Crystal	Symmetry	Case	Theory	Remark	Result
(100) Ta5Pd surface	Cmmm	film 9.2 angstroms in thickness	DFT-PBEsol	-	surface energy σ 2.51 J/m^2
Zr2CoGa	P21/m	-	PET-OMat-S (machine-learned potential)	doubtful: it relaxed to a cell whose proportions differ from the given one's by over 8%; without LO-TO splitting	maximum zone-center phonon frequency (no LO-TO splitting) 225 1/cm
CsHg2InSe4	I222	Au on the Hg site, site fraction 1/8	DFT-r2SCAN	-	total magnetization of the cell 1 μB; maximum local spin moment 0.213 μB
KMnCl3	P4/mbm	-	DFT-HSE06	not the ground state	magnetization M 1.00 μ_B/atom
Cd7HgSe7Te	Cm	-	ωB97X	-	calculated largest Eg near the Fermi energy 5.017 eV; calculated energy of the lowest unoccupied state relative to the highest occupied state 5.017 eV
(100) Cs2MnF2Cl4 surface	I4/mmm	film 6.9 angstroms in thickness	HISS	-	magnetization M 0.33 μ_B/atom
SrNiSi	P4/nmm	neutral vacancy on the Sr sublattice, 24-atom supercell, referenced to the pure elements	DFT-HSE06	doubtful: it includes the strain energy of another functional's geometry	formation energy E_f 2.58 eV
BaSr2CaZr2Ti2O12	R3m	-	WC	-	calculated electronic band gap 2.51 eV